Calculated properties

With r2SCAN meta-GGA, we obtain for the (0001) surface plane of Ni3Cu2Al (space group P-3m1) (12.3 Å film) a density of states within about 0.2 eV of the Fermi energy of 0.875 states/eV per atom.

With DFT (PBEsol), we obtain for a (110) film of YScAgCu (about 10 Å thick, with Lu for the outermost Y) a density of states within about 0.2 eV of the Fermi energy of 0.921 states/eV per atom.

Calculations on the (100) surface plane of Au8Ga3Sn2 (space group C2/m) (6.7 Å film) with BEEF-vdW (remark: doubtful) yield a density of states within about 0.2 eV of the Fermi energy of 0.379 states/eV per atom.

Calculations on the (001) surface plane of BaSr2Pd (space group Cmcm) (5.2 Å film) with r2SCAN+SOC yield a density of states within about 0.2 eV of the Fermi energy of 0.847 states/eV per atom.